Computed values

DFT-r2SCAN predicts that ScCu4Zn2 (I4/mmm) (remark: metallic, and in good metals electrons carry most of the heat) has a B/G of 3.06, a longitudinal elastic wave velocity (vl) of 4.88 km s⁻¹, a vt of 2.33 km s⁻¹, an average elastic wave velocity vm of 2.62 km s⁻¹, a characteristic Debye temperature Θ of 327 K and a minimum lattice thermal conductivity of 0.93 W/m·K.

DFT-r2SCAN gives Nb5ZnB2 (I4/mcm) an occupation n_4d per Nb atom of 4.2, a centroid of the occupied Nb 4d PDOS (EF = 0) of -1.96 eV, an occupation n_3d per Zn atom of 9.9, a centroid of the occupied Zn 3d PDOS (EF = 0) of -7.09 eV, an occupation n_2p per B atom of 2.5 and a centroid of the occupied B 2p PDOS (EF = 0) of -3.11 eV.

r²SCAN+rVV10 gives FrHgI3 (C2/m) an energy above the hull (EAH) of 7 meV/atom, a D_calc of 5.84 g/cm3 and a ΔHf (incl. SOC) of -0.908 eV atom⁻¹.

r²SCAN+rVV10 predicts that TlSrLaCl6 (P-31c) has an occupation n_3p per Cl atom of 5.6 and a barycentre of the filled part of the Cl 3p band referenced to the valence band edge Ev of -1.76 eV.

r²SCAN shifted to the HSE06 gap gives Ca2HfO4 (Pbam) an energy at which direct absorption first reaches 1 per micrometre of 5.84 eV, a computed absorption threshold measured from the band-gap energy of 0.38 eV, an energy at which direct absorption first reaches 10 per micrometre of 6.61 eV, a linear absorption coefficient (direct transitions, 589 nm) of 0.00 per μm and an ideal solar conversion efficiency of a 0.5 micron thick PV cell without phonon-assisted absorption of 0.0 %.

DFT-r2SCAN predicts that Ca4AcO(BO3)3 (Cm) has a formation enthalpy of -3.20 eV atom⁻¹.

DFT-r2SCAN predicts that MgTa2Pd9 (P4/mmm) has an average volume of magnesium atoms by Bader partitioning of 5.6 Å^3, an average volume of tantalum atoms by Bader partitioning of 12.9 Å^3 and an average volume of palladium atoms by Bader partitioning of 16.8 Å^3.

DFT-r2SCAN gives Cs2NaAl3F12 (R-3m) a B0 of 55 GPa.

r²SCAN+rVV10 predicts that CsGeSb (P3m1) has a computed Eg (direct) of 0.30 eV and a computed band gap including spin-orbit coupling of 0.10 eV.

DFT-r2SCAN predicts that Zr3AlB4 (Pmmm) has an ε′(633 nm) of 6.8 and an imaginary part of the dielectric function at 633 nm of 20.

DFT-r2SCAN gives CuAg4Ga7 (P-3m1) a minimum copper–gallium bond distance d_min of 2.56 angstrom, a closest Ga–Ga contact distance of 2.77 angstrom and a minimum silver–gallium bond distance d_min of 2.78 angstrom.

DFT-r2SCAN gives La2Rh4Zn3 (Cmce) a minimum rhodium–zinc bond distance d_min of 2.55 angstrom and a minimum lanthanum–rhodium bond distance d_min of 2.82 angstrom.

r²SCAN+U predicts that Rb3Ag2NpBr9 (P-3m1) has a magnetic moment of 0.00 Bohr magnetons per atom.

DFT-r2SCAN predicts that SrEr2S4 (Pnma) has a B0 of 68 GPa.

r²SCAN+rVV10 predicts that silver gallium ditelluride (I-42d) has a density of states effective mass for electrons of 0.086 m0, a conduction-band effective DOS at room temperature of 6.3e+17 per cm³, an energy of the next conduction band above the lowest one of 1.27 eV, a valence-band hole effective mass of 0.39 m0, a hole density-of-states effective mass of 0.43 m0 and a Nv at room temperature of 7e+18 per cm³.

DFT-HSE06 predicts that CeCoCr2O8 (Cm) has a computed Eg (direct) of 1.84 eV.

r²SCAN+rVV10 gives PaP2S6 (P42/m) a Bader partial charge averaged over Pa sites of 2.27 e, a Bader partial charge averaged over P sites of 1.35 e and a Bader partial charge averaged over S sites of -0.83 e.

DFT-r2SCAN gives half-Heusler TiIrSb (F-43m) a CBM effective mass of 0.71 m0.

DFT-r2SCAN predicts that CaBiTaO5 (Pbca) has a mean atomic volume of 14.3 Å3/atom.

DFT-r2SCAN predicts that Mg3Zn8Sn (P3m1) has a computed energy band gap of 0.00 eV.

DFT-r2SCAN predicts that Zr5CuZn4 (P4/mmm) has an elastic stiffness constant C11 of 146 GPa, an elastic stiffness constant C12 of 96.8 GPa, an elastic stiffness constant C13 of 103 GPa, an elastic stiffness constant C33 of 145 GPa, an elastic stiffness constant C44 of 63.3 GPa and an elastic stiffness constant C66 of 52.9 GPa.

DFT-r2SCAN gives Li4Cu2GaGe (P-4m2) a mean atomic volume of 13.0 Å3/atom.

DFT-r2SCAN predicts that Li2Ga2Se3S (C2) has a formation enthalpy of -1.09 eV atom⁻¹.

r²SCAN+rVV10 predicts that C16H16N2O4Zn (P2/c) has an elastic stiffness constant C46 of 1.1 GPa.